GaRuF6 in R-3, #148, neutral interstitial Cu atom, supercell of 32 atoms by HLE17 -> total spin moment per cell 3 Bohr magnetons, largest atomic spin magnetic moment 0.705 Bohr magnetons
GaAgPt2 in P4/mmm, #123, Si replacing Ga, 1 of 8 replaced by PBEsol -> density of states N(E) averaged over approximately E_F ± 0.4 eV 0.256 states/eV per atom
Pb7Se2Te5 in P-1, #2, Sn replacing Pb (site 1 of 4), 1 of 14 replaced by AM05 -> theoretical largest eigenvalue gap in the neighborhood of the Fermi level 0.491 eV, theoretical HOMO-LUMO energy gap ΔE_HL 0.491 eV
Ti6C3N2 in C2/m, #12 by PBEsol -> density of states N(E) averaged over approximately E_F ± 0.4 eV 0.350 states/eV per atom, G_VRH 171.4 GPa, E_VRH 412.5 GPa, ν (Hill average) 0.203, polycrystalline longitudinal elastic wave velocity v_l 9.565 km/s, polycrystalline shear wave velocity 5.837 km/s
ordered Ge2.5Si4.5C in Pm, #6, Al replacing Si (site 4 of 9), 1 of 18 replaced by LDA (remark: doubtful: it includes the strain energy of another functional's geometry) -> substitution energy E_sub 0.77 eV
In3La5 in I4/mcm, #140, (1 0 1)-oriented surface, 13.8 Å thick layer by PET-MAD-S 1.6 (machine-learned potential) -> γ_surf 0.84 J/m^2
Ag2GeS3 in Cc by rev-vdW-DF2 (remark: doubtful: it includes the strain energy of another functional's geometry) -> E_form -0.32 eV atom⁻¹ [experiment: Ag2GeS3 (Cmc21): formation enthalpy -198 kJ/mol (298 K, EMF)]
Cs2NaAsBr6 in Fm-3m, neutral Cs vacancy, 30-atom cell by r2SCAN -> mean radial shift ⟨Δr⟩ of the defect's first neighbours (negative if inward) 0.054 Å, maximum host-atom displacement Δr_max 0.274 Å
Ba2SeH2 in P-3m1, #164, (10-11)-oriented surface, 17.3 Å thick layer by LDA -> ionization energy 3.18 eV
Ni4YAs2 in P4_2/mnm, #136, (0 0 1)-oriented surface, 7.5 Å thick layer by LDA -> density of states N(E) averaged over approximately E_F ± 0.2 eV 0.969 states/eV per atom
HfTiSi in Pnma, (010) surface, 3.6 Å film by r2SCAN+SOC -> work function Φ 3.49 eV
Al3TiZr2 in P6_3/mmc, #194, neutral Zr antisite on the Ti site, vs. pure elements, 36 atoms/cell by PBEsol -> energy of formation 0.51 eV
MoWSSe3 in P2_1/m, #11, 2D form, layer count 4 by r2SCAN+D3(BJ) -> directional harmonic mean hole mass ⟨1/m_h*⟩⁻¹ 0.852 mₑ
NiFe2Te2, vanadium replacing Fe in a sheet, 1 of 8 replaced by PBEsol -> density of states N(E) averaged over approximately E_F ± 0.4 eV 0.787 states/eV per atom, spin polarization P close to the Fermi level -26.76 %, total spin moment per cell 15.06 Bohr magnetons, largest atomic spin magnetic moment 2.383 Bohr magnetons
Zn3HgCdTe5 in Cm, #8, neutral Te vacancy (site 2 of 5), supercell of 30 atoms by PBEsol (remark: doubtful: the cell, or its vacuum, may be too small for this result) -> theoretical HOMO-LUMO energy gap ΔE_HL 0.146 eV
InAu in P6_3/mmc, #194, (10-10)-oriented surface, 3.7 Å thick layer by HISS+SOC (remark: doubtful: it includes the strain energy of another functional's geometry) -> γ_surf 0.68 J/m^2
GaIr2Ca2Si in P4mm, #99, neutral interstitial O atom, supercell of 24 atoms by r2SCAN -> maximum host-atom displacement Δr_max 0.216 Å
Ti4MgCaO8 in Amm2, #38 by SevenNet-l3i5 (machine-learned potential) -> G_VRH 73.45 GPa, E_VRH 193.9 GPa, maximum phonon frequency at Γ (simulation cell) 584.8 cm^-1, energy of mixing ΔE_mix (reference states: CaTi2O4 and MgTi2O4, both in space group Cmcm) 5.974 meV atom⁻¹, ν (Hill average) 0.320, polycrystalline longitudinal elastic wave velocity v_l 7.989 km/s
Zn4AgAu5 in P4/mmm, #123, Sn replacing Zn (8-fold site), 1 of 16 replaced by r2SCAN+rVV10 (remark: doubtful) -> substitution energy E_sub 1.11 eV
AgGeSiP3 in Cm, #8, (0 1 0)-oriented surface, 5.6 Å thick layer by HSE06 -> density of states N(E) averaged over approximately E_F ± 0.2 eV 0.250 states/eV per atom
In4Ni3 in C2/m, #12, (0 0 1)-oriented surface, 9.8 Å thick layer by HSE06 (remark: doubtful: it includes the strain energy of another functional's geometry) -> γ_surf 0.99 J/m^2
AuAgS in P2_1/m, #11, Te replacing S, 1 of 12 replaced by SG4 -> theoretical largest eigenvalue gap in the neighborhood of the Fermi level 0.270 eV, theoretical HOMO-LUMO energy gap ΔE_HL 0.270 eV
cadmium metasilicate in R-3, #148 by MACE-MPA-0 (machine-learned potential) -> E_form -2.13 eV atom⁻¹ [experiment: CdSiO3 (monoclinic, P21/c): formation enthalpy -1189 kJ/mol (298 K)]
HgCdOSe in Pca2_1, #29, (1 0 0)-oriented surface, 13.4 Å thick layer by r2SCAN -> ionization energy 5.59 eV